Calculated properties

Calculations on the Va_In^0 defect (next to 4 Sb) in In3Al2AsSb4 in C2 (30-atom supercell, referenced to the pure elements) with r2SCAN+D3(BJ)-ATM+SOC (remark: doubtful: it includes the strain energy of another functional's geometry) yield a defect formation energy of 3.06 eV.
With PBEsol, we obtain for Sr2Zn3 in Cmce (remark: without LO-TO splitting) a top optical phonon of 168 cm⁻¹.
Calculations on a (100)-oriented AuCu2Zn surface in I4/mmm (slab thickness = 3.8 Å) with r2SCAN yield a mean distance to the nearest neighbour of 2.544 Å, a distance between the film's outermost nuclei of 2.029 Å and a shortest distance between two atoms of 2.498 Å.
Calculations on the (110) surface of Al2O3 in C2/c (9.3 Å film) with LDA yield an electron affinity of 4.30 eV. When Al2O3 (phase not stated) is measured, the electron affinity is 1 eV.
With r2SCAN+rVV10, we obtain for a (11-20)-oriented Ti2Cr2C3N surface in R-3m (slab thickness = 7.3 Å) a surface energy of 3.20 J/m².
With HSE06, we obtain for Y2RhAl8 in P4/mmm a density of states within about 0.4 eV of the Fermi level of 0.260 states/eV per atom, a shear modulus (Hill average) of 72.56 GPa, a Young's modulus (Hill average) of 172.4 GPa, an elastic constant C11 of 197.3 GPa, an elastic constant C12 of 36.92 GPa and an elastic constant C13 of 41.17 GPa.
Calculations on the (10-10) surface of PbSnPo2 in R-3m (8.0 Å film) with r2SCAN yield a surface energy of 0.27 J/m².
With r2SCAN, we obtain for the Sr_Ca defect in CaIrB in C2/m (1 of 12 replaced) a density of states within about 0.4 eV of the Fermi level of 0.278 states/eV per atom.